BLYP run on Ca3AsBiO7 (space group I4mm) finished: density of electronic states g(E) within roughly 0.4 eV on either side of the Fermi level = 0.119 states/eV per atom
PBEsol run on CPb3 (space group Pm) finished: density of electronic states g(E) within roughly 0.4 eV on either side of the Fermi level = 0.386 states/eV per atom
PBEsol run on Sn7Si5 (space group P3m1), ε_biax = -3% in the (0001) plane finished: density of electronic states g(E) within roughly 0.4 eV on either side of the Fermi level = 0.179 states/eV per atom, average in-plane stress (σxx + σyy)/2 (tensile > 0) = -3.212 GPa
PBEsol run on ordered Nb0.5Ta0.5Si (space group Pmm2), at a pressure of 2.5 GPa finished: density of electronic states g(E) within roughly 0.4 eV on either side of the Fermi level = 0.459 states/eV per atom
r2SCAN run on VSnSe4 (space group P2/m), uniaxially strained by -3% along [010] finished: density of electronic states g(E) within roughly 0.4 eV on either side of the Fermi level = 0.470 states/eV per atom, largest local magnetic moment (spin contribution) = 1.500 μB
r2SCAN run on HfNb5CN5 (space group P3m1), at a pressure of 8 GPa finished: density of electronic states g(E) within roughly 0.4 eV on either side of the Fermi level = 0.382 states/eV per atom
PBEsol run on MnFePtCo (space group P4mm) (remark: doubtful) finished: density of electronic states g(E) within roughly 0.4 eV on either side of the Fermi level = 0.982 states/eV per atom, largest local magnetic moment (spin contribution) = 3.121 μB
PBE run on LuBa2Cu3O6 (space group P4/mmm), +0.8% uniaxial strain along [001] (remark: doubtful) finished: density of electronic states g(E) within roughly 0.4 eV on either side of the Fermi level = 0.262 states/eV per atom
rev-vdW-DF2 run on B3N2As (space group P-6m2) finished: density of electronic states g(E) within roughly 0.4 eV on either side of the Fermi level = 0.135 states/eV per atom
r2SCAN run on Mo3ReS8 (space group Pmm2), ε_biax = -1% in the (010) plane finished: density of electronic states g(E) within roughly 0.4 eV on either side of the Fermi level = 0.222 states/eV per atom
r2SCAN run on HfW2N3 (space group P2/m), at a pressure of 10 GPa finished: density of electronic states g(E) within roughly 0.4 eV on either side of the Fermi level = 0.507 states/eV per atom
optB88-vdW run on Fe2AsBr (space group P-6m2), without spin polarization finished: density of electronic states g(E) within roughly 0.4 eV on either side of the Fermi level = 1.531 states/eV per atom
PBE run on Zr3Ti2Ge3 (space group P63/mcm) finished: density of electronic states g(E) within roughly 0.4 eV on either side of the Fermi level = 0.594 states/eV per atom
r²SCAN+D3(BJ) run on CaMg14Nb (space group P-6m2), ε_biax = -1.6% in the (0001) plane finished: density of electronic states g(E) within roughly 0.4 eV on either side of the Fermi level = 0.557 states/eV per atom, strain energy per atom = 3.919 meV atom⁻¹, average in-plane stress (σxx + σyy)/2 (tensile > 0) = -1.855 GPa
PBE run on MoSn3S7Te (space group R3m) finished: density of electronic states g(E) within roughly 0.4 eV on either side of the Fermi level = 0.507 states/eV per atom
WC run on Ti2NbVO8 (space group Immm), ε_biax = -2.4% in the (010) plane finished: density of electronic states g(E) within roughly 0.4 eV on either side of the Fermi level = 0.360 states/eV per atom, spin polarization near EF = 66.88 %, largest local magnetic moment (spin contribution) = 1.234 μB
PBEsol run on Ti2TaMoAl12 (space group P4/mmm) finished: density of electronic states g(E) within roughly 0.4 eV on either side of the Fermi level = 0.345 states/eV per atom
vdW-DF-cx run on Ti4Co7Ge3Si3 (space group R3m) finished: density of electronic states g(E) within roughly 0.4 eV on either side of the Fermi level = 0.728 states/eV per atom
GFN1-xTB (tight binding) run on Nb3MoS8 (space group R3m) finished: density of electronic states g(E) within roughly 0.4 eV on either side of the Fermi level = 0.721 states/eV per atom
PBE+D3 run on Au2CuIn3Sn6 (space group P3m1), ε_biax = +1.6% in the (0001) plane finished: density of electronic states g(E) within roughly 0.4 eV on either side of the Fermi level = 0.450 states/eV per atom
r2SCAN run on W2TiMoSe8 (space group Pmm2), at 1.5 GPa finished: density of electronic states g(E) within roughly 0.4 eV on either side of the Fermi level = 0.247 states/eV per atom
PBE run on PdFe3 (space group C2/m) (remark: not the ground state) finished: density of electronic states g(E) within roughly 0.4 eV on either side of the Fermi level = 1.457 states/eV per atom, largest local magnetic moment (spin contribution) = 2.426 μB
WC run on MnCoNi2 (space group Pmmm), -2.4% uniaxial strain along [100] finished: density of electronic states g(E) within roughly 0.4 eV on either side of the Fermi level = 1.247 states/eV per atom, largest local magnetic moment (spin contribution) = 2.702 μB
PBEsol run on ordered Sn0.25Si0.25Ge0.5 (space group P31m), ε_biax = +1.5% in the (0001) plane finished: density of electronic states g(E) within roughly 0.4 eV on either side of the Fermi level = 0.102 states/eV per atom, strain energy per atom = 4.663 meV atom⁻¹, average in-plane stress (σxx + σyy)/2 (tensile > 0) = 2.104 GPa